Computed values

N2 adsorbed on Al-terminated Al3Ti(110) by r2SCAN+rVV10//rev-vdW-DF2 (remark: the same calculation in rev-vdW-DF2 missed its lab check) → adsorption energy (negative if bound) -0.68 eV, formation energy (against NH3(g) and H2(g)) 1.31 eV
SiH2(NEt2)2 adsorbed on Si(111), with one H on each top Si atom, coverage 0.65 × 10¹⁴ cm⁻², molecular state by r2SCAN+rVV10 (remark: not checked against measurements) → adsorption energy (negative if bound) -0.52 eV
cyclic CH(SiH3)CHCHCHCH adsorbed on Si-terminated CoSi2(111) by optB88-vdW//rev-vdW-DF2 (remark: the same calculation in rev-vdW-DF2 missed its lab check) → adsorption energy (negative if bound) -0.81 eV, formation energy (against SiH4(g), CH4(g) and H2(g)) 5.16 eV
SiMe3Cl adsorbed on fluorinated wurtzite ZnO(10-10), with 11.9 F per nm², coverage 0.75 per nm², intact by rev-vdW-DF2//r2SCAN+rVV10 (remark: not checked against measurements; the surface is metastable, as it has a lower form; at best metastable, as a reacted form is lower in r2SCAN+rVV10; a bond of the surface opens) → adsorption energy (negative if bound) -0.66 eV
C2H4(ads) on CH-precovered Ir(111) with a CH areal density of 7.8 × 10^14 cm⁻², slab cell with a surface area of 1.03 nm² by r2SCAN+rVV10//rev-vdW-DF2 (remark: the same calculation in rev-vdW-DF2 missed its lab check on clean surfaces) → adsorption energy (negative if bound) -1.21 eV, change in adsorption energy from the clean surface (positive if weaker) 0.39 eV
AlH3(N(CH3)3) adsorbed on Al-terminated RuAl(100) precovered with 22.3 Ru per nm², slab cell with a surface area of 1.07 nm² by r2SCAN+rVV10//rev-vdW-DF2 (remark: the same calculation in rev-vdW-DF2 missed its lab check on clean surfaces; a bond is so stretched that an adsorbate may be little more than its pieces; the program warned about an electronic state; a pose with a barely broken bond is lower; an adsorbed state may be short-lived; it may split as it lands; the layer is metastable) → adsorption energy (negative if bound) -6.05 eV, change in adsorption energy from the clean surface (positive if weaker) -3.72 eV
aniline adsorbed on amorphous HfO2 with 6.7 OH per nm², coverage 0.84 × 10¹⁴ cm⁻², molecular state by r2SCAN+rVV10 (remark: not checked against measurements; one small patch, and a learned potential made the glass) → adsorption energy (negative if bound) -1.37 eV
SiF4 on clean AlN(10-10), coverage 1.08 × 10¹⁴ cm⁻², molecular state by rev-vdW-DF2//r2SCAN+rVV10 (remark: not checked against measurements; at best metastable, as a reacted form is lower in r2SCAN+rVV10) → adsorption energy (negative if bound) -0.54 eV